When an O atom (bonded to 1 In, 1 Ga and 1 Zn; 3.76 Å from the defect) at an O vacancy (charge +2; the missing O was bonded to 2 In, 1 Ga and 1 Zn; nearest metals Zn at 2.0 Å, In at 2.4 Å, Ga at 2.6 Å, In at 2.8 Å and Zn at 3.2 Å) in a-InGaZnO₄ cooled at a rate of 3 × 10¹² K/s is calculated with r2SCAN (remark: such values missed their lab check; a learned potential made the glass; the sign means little, as η is near 1), the NQCC C_Q for ¹⁷O is 3.51 MHz and the EFG asymmetry parameter η is 0.95.